Calculated properties

Q: What does r²SCAN give for V4Mo3Ir (P4/mmm)?
A: The free-carrier plasma frequency is 5.14 eV, the r.m.s. Fermi speed is 5.12 ×10⁵ m/s, the resistivity–mean free path product (ρλ) is 10.4 ×10⁻¹⁶ Ω m², the minimum plasma frequency is 5.06 eV, the largest principal value of ωp is 5.30 eV and the figure of merit ρλ along the optimal transport axis is 9.62 ×10⁻¹⁶ Ω m².

Task: estimate the r²SCAN result for Pd7InP2Te2 (I4/mmm).
Answer: free-carrier plasma frequency 4.77 eV, r.m.s. Fermi speed 7.74 ×10⁵ m/s, resistivity–mean free path product (ρλ) 18.1 ×10⁻¹⁶ Ω m², minimum plasma frequency 1.84 eV, largest principal value of ωp 5.70 eV and figure of merit ρλ along the optimal transport axis 13.3 ×10⁻¹⁶ Ω m²

Q: What does r²SCAN shifted to the HSE06 gap give for NASICON-type silver zirconium phosphate?
A: The refractive index n (λ → ∞) is 1.69, the ion-clamped dielectric constant is 2.85, the n(589 nm) is 1.71, the long-wavelength refractive-index anisotropy is 0.029, the double refraction for 589 nm light is 0.031 and the Abbe number Vd is 49.

Task: estimate the r²SCAN result for Ca2Ir2AlSn3 (Cm).
Answer: calcium 3d density of states at the Fermi energy per eV per calcium atom 0.31, iridium 5d density of states at the Fermi energy per eV per iridium atom 0.40, aluminum 3p density of states at the Fermi energy per eV per aluminum atom 0.31, tin 5s density of states at the Fermi energy per eV per tin atom 0.037 and tin 5p density of states at the Fermi energy per eV per tin atom 0.36

Task: estimate the r²SCAN result for ScCo2RuB (P4/mmm).
Answer: electron occupation of the 3d subshell per scandium atom 1.8, barycentre of the filled part of the Sc 3d band referenced to the Fermi energy -2.00 eV, electron occupation of the 3d subshell per cobalt atom 7.8, barycentre of the filled part of the Co 3d band referenced to the Fermi energy -1.92 eV, electron occupation of the 4d subshell per ruthenium atom 7.4 and barycentre of the filled part of the Ru 4d band referenced to the Fermi energy -2.34 eV

Task: estimate the r²SCAN result for Zr3CoIr2Al3 (P-62m).
Answer: magnitude of the Co quadrupole coupling constant 52.8 MHz, maximum cobalt nuclear quadrupole resonance (NQR) frequency 11.3 MHz, principal EFG component Vzz at the Al site 0.59 ×10²¹ V/m², Al quadrupolar asymmetry parameter ηQ 0.38, magnitude of the Al quadrupole coupling constant 2.10 MHz and maximum aluminum nuclear quadrupole resonance (NQR) frequency 0.615 MHz

Q: What does r²SCAN give for Li4Ce3Ge4 (Immm)?
A: The maximum spin moment within an atomic sphere is 0.92 Bohr magnetons.

Q: What does r²SCAN give for Sc4ZnGaAl2 (R-3m)?
A: The ρλ along the worst axis is 22.2 ×10⁻¹⁶ Ω m².

Task: estimate the r²SCAN+U result for CsK2Mn(PO4)2 (C2/m).
Answer: mean Bader effective charge QB of Cs 0.89 e, mean Bader effective charge QB of K 0.87 e, mean Bader effective charge QB of Mn 1.96 e, mean Bader effective charge QB of P 3.85 e and mean Bader effective charge QB of O -1.53 e

Q: What does r²SCAN give for Sc2TaRu3 (P4/mmm)?
A: The formation energy per atom is -0.67 eV atom⁻¹.

Task: estimate the r²SCAN result for Rb2PbO3 (Cmc2_1).
Answer: Pb–O nearest-neighbor distance 2.03 Å and Rb–O nearest-neighbor distance 2.80 Å

Task: estimate the r²SCAN result for Sr2PtAu3Ga4 (P-4m2).
Answer: electron occupation of the 4p subshell per gallium atom 2.4 and barycentre of the filled part of the Ga 4p band referenced to the Fermi energy -3.10 eV

Q: What does r²SCAN give for TaRu3Ga2 (P4/mmm)?
A: The electron occupation of the 5d subshell per tantalum atom is 3.7, the barycentre of the filled part of the Ta 5d band referenced to the Fermi energy is -3.63 eV, the electron occupation of the 4d subshell per ruthenium atom is 7.4, the barycentre of the filled part of the Ru 4d band referenced to the Fermi energy is -2.60 eV, the electron occupation of the 4s subshell per gallium atom is 1.0 and the barycentre of the filled part of the Ga 4s band referenced to the Fermi energy is -7.57 eV.

Task: estimate the r²SCAN+U+rVV10 result for RbIn2TiBr6 (P-1).
Answer: hole effective mass at 5° from the a axis 1.0 mₑ, hole eff. mass (18° from [1−1−1]) 2.4 mₑ and hole eff. mass (16° from [01−1]) 4.5 mₑ

Task: estimate the r²SCAN result for TiCoNiRh (Pmmm).
Answer: mean Bader effective charge QB of Ti 1.47 e, mean Bader effective charge QB of Co -0.12 e, mean Bader effective charge QB of Ni -0.43 e and mean Bader effective charge QB of Rh -0.91 e

Task: estimate the r²SCAN with spin–orbit coupling result for GeSeBr (C2/m).
Answer: valence-band spin splitting Δv 0.00 meV, k-linear spin-splitting coefficient of the valence band 0.00 eV Å, spin splitting of the conduction band 0.00 meV and CB spin-splitting coefficient α 0.00 eV Å